With HSE06, we obtain for a (11-20)-oriented surface of KInSbH (#160) (13.6 Å thick) a calculated smallest valence-to-conduction band gap at the same k-point of 1.853 eV.

Calculations on a (110)-oriented surface of MgInSnBi intermetallic (#99) (9.7 Å thick) with PBEsol yield an E_surf of 0.4 J/m^2.

Calculations on the (100) surface of In2AlN2As (Imm2) (5.5 Å film) with SOGGA yield an E_vac − E_CBM of 4.6 eV.

Calculations on ordered BaSn2.75Ge0.25 (#44) with MACE-MPA-0 (machine-learned potential) yield an aggregate shear-wave velocity VS of 1.667 km/s and a Debye temperature from elastic constants of 174.6 K.

Calculations on ordered ScOCl0.5Br0.5 (#25) with GW (G0W0@r²SCAN) yield a calculated bandgap energy of 6.5 eV.

With PBEsol+D3, we obtain for a (010)-oriented surface of LaBiO2Se (#11) (8.1 Å thick) (remark: doubtful: it includes the strain energy of another functional's geometry) an E_surf of 0.9 J/m^2.

With vdW-DF2, we obtain for Y2LuSc3Pd6 (Immm) a density of states N(E) averaged over approximately EF ± 0.4 eV of 0.796 states/eV per atom.

Calculations on Ni substituting for Pt (8-fold site) in Pt2AuZn7 (P3m1) (1 in 6) with LDA (remark: doubtful: it includes the strain energy of another functional's geometry) yield a ΔE_sub of 1.3 eV.

With r²SCAN-L, we obtain for a neutral Cu-on-Au antisite in AuCu3 (P63/mmc) (24-atom cell) (remark: doubtful) a density of states N(E) averaged over approximately EF ± 0.4 eV of 0.327 states/eV per atom.

Calculations on tellurium substituting for aluminum (Te_{Al}) in Rh2O3(II)-type alumina (12.5% Te substitution) with mTASK yield a total spin magnetic moment of the cell of 0.996 μ_B and a highest spin moment of any atom of 0.532 μ_B.

Calculations on a neutral Rh vacancy in HfRhPdSn (F-43m) (32-atom cell, from the pure elements) with SevenNet-l3i5 (machine-learned potential) yield a formation energy E_f of 1.0 eV.

Calculations on Cd substituting for Ca (site 3 of 3) in 5H-CaAlSi (P-6m2) (1 in 15) with LDA (remark: doubtful: it includes the strain energy of another functional's geometry) yield a ΔE_sub of 2.4 eV.

With rVV10, we obtain for a neutral Br vacancy (site 2 of 2) in TiBr2 (C2/m) (36-atom cell, Ti-rich) a formation energy E_f of 1.4 eV.

With mBJ, we obtain for vanadium substituting for tin in BeAg2SnS4 (beryllium silver tin sulfide) (#82) (substituted fraction x = 1/4) a total spin magnetic moment of the cell of 1 μ_B and a highest spin moment of any atom of 0.983 μ_B.

With SevenNet-l3i5 (machine-learned potential), we obtain for Mg2AgGaSeS3 (#8) a G_VRH of 17.67 GPa, a Hill-averaged Young's modulus of 47.71 GPa, a max. Γ phonon freq. (computed cell) of 334.2 cm-1, an energy of mixing ΔE_mix (reference states: Mg2AgGaS4 and Mg2AgGaSe4, both in space group I-42m) of 3.198 meV atom⁻¹, a VRH Poisson's ratio of 0.350 and an isotropic aggregate VP of 4.642 km/s.

With r²SCAN+rVV10, we obtain for a neutral tellurium interstitial (Te_{i}) in Sn2BiSb3Te8 (#8) (relative to the pure elements, supercell of 42 atoms) a formation energy E_f of 1.4 eV.